## tetragonal TiAl (001) contact to cubic Li3Sb (111), coincidence cell 3
r2SCAN+rVV10 with HSE06 band edges results
remark: this method failed a lab check: a barrier's change between two metals on one substrate
φBn: -0.00147 eV
φBp: 1.03 eV

## fcc Al (110) contact to cubic KZnF3 (110), coincidence cell 2
r2SCAN+rVV10 with HSE06 band edges results
remark: this method failed a lab check: a barrier's change between two metals on one substrate
φBn: 2.21 eV
φBp: 4.17 eV

## α-Zn2SiO4 (11-20) covered by trigonal MgI2 (0001)
r2SCAN+rVV10 with HSE06 band edges results
VBO (MgI2 relative to Zn2SiO4): 1.90 eV
CBO (MgI2 relative to Zn2SiO4): 1.19 eV

## Hf2TaN (R-3m)
r2SCAN results
average volume per atom: 16.2 Å^3/atom

## orthorhombic ScAlN2 (010) [wurtzite (10-10)] covered by tetragonal BiOI (001)
r2SCAN+rVV10 with HSE06 band edges results
VBO (BiOI relative to ScAlN2): -1.54 eV
CBO (BiOI relative to ScAlN2): -3.74 eV

## Fm-3m CaO(100) on P-4m2 Si3Ge(110) [diamond structure (100)]
r2SCAN+rVV10 results
work of separation: 1.34 J m-2
smallest cross-interface atomic separation: 1.75 Å
dipole potential step across the interface: -3.27 eV

## cubic RuAl (111) deposited on α-Pa (110)
r2SCAN+rVV10 results
work of separation: 5.33 J m-2
smallest cross-interface atomic separation: 2.45 Å
contact potential difference Φ(RuAl) − Φ(Pa): 0.854 eV

## rhombohedral MnTiO3 (01-12) covered by tetragonal SrCu2O2 (100)
r2SCAN+rVV10 with HSE06 band edges results
VBO (SrCu2O2 relative to MnTiO3): 0.125 eV
CBO (SrCu2O2 relative to MnTiO3): -0.137 eV